Mg2GeO4 (R-3), neutral Mg vacancy (site 1 of 2), 42-atom cell, from the pure elements by PET-OMat-S+D3(BJ) (machine-learned potential) => formation enthalpy 9.3 eV
FrInO₂ (I4̄2d, #122), (110) facet, thickness t = 15.7 Å by HSE06 => surface energy 0.7 J m⁻²
Y₃Ag₄InS₈ (C2/m, #12), point defect Cu(Ag) (site 1 of 3), 1/8 substitution by PBEsol => a-axis length 13.83 angstrom, unit-cell parameter b 7.979 angstrom, cell parameter along the c axis 8.709 angstrom, average bond length at the dopant site (2 nearest neighbors) 2.136 angstrom, volume change per atom -0.639 %
DyHg (Pm3̄m, #221) by PBEsol => DOS within ~0.2 eV of E_F 4.903 states/eV per atom, Fermi velocity averaged over the Fermi surface 0.890 10⁵ m/s, spin polarization P close to the Fermi level -87.02 %, largest single-site spin moment (m_max) 4.592 μB
InSn2Se4 (I-42d) by r2SCAN => DOS within ~0.4 eV of E_F 0.280 states/eV per atom
delafossite copper indium oxide, point defect W(Cu), 1/7 substitution by vdW-DF-cx+U => largest single-site spin moment (m_max) 0.568 μB
Ti₂CdC MAX phase, point defect v(Ti)⁰, pure-element reservoirs, 32-atom supercell by MACE-MPA-0 (machine-learned potential) => formation enthalpy 3.7 eV
In3Al5N8 (Cm) by SCAN => computed widest DOS gap near the Fermi level E_F 2.049 eV, computed electronic gap between occupied and empty levels 2.049 eV
CaLa2O2 (I4/mmm) by r2SCAN => atomic volume 31 Å³/atom
YSc₂Al (P4/mmm, #123), point defect Hf(Y), 1/8 substitution by HSE06 => substitution energy 0.1 eV
MgCd₂S₃, (101̄0) slab, ≈10-Å-thick layer, film plane {211} in the underlying cubic frame by HSE06 => computed band gap E_g 1.4 eV
SrZn₂Al₅ (Immm, #71) by TM (remark: doubtful) => DOS within ~0.4 eV of E_F 0.293 states/eV per atom
Ba₂AuO₂I (R3̄m, #166), (112̄0) facet, thickness t = 4.3 Å by BEEF-vdW => surface energy 0.4 J m⁻²
LaCu3Ga4 (P4/mmm), neutral H interstitial, 32-atom cell by HSE06 => DOS within ~0.4 eV of E_F 0.355 states/eV per atom
Sr₂Au₃Ga (Pmm2, #25), point defect v(Au)⁰ (next to 1 Au and 2 Ga), periodic cell with 24 atoms by HSE12 => DOS within ~0.4 eV of E_F 0.415 states/eV per atom
Rb₅Cl₄I (C2/m, #12), (100) facet, thickness t = 13.6 Å by vdW-DF2 => electron affinity 2.0 eV